{"formula": "atomic I adsorbed on Ru(0001) precovered with 3.1 Me-amd per nm²", "case": "1.59 nm² cell, Me-amd: N,N'-dimethylacetamidinate", "xc": "rev-vdW-DF2", "shortest interfacial I–Ru bond, adsorbate I to surface Ru [angstrom]": 2.72}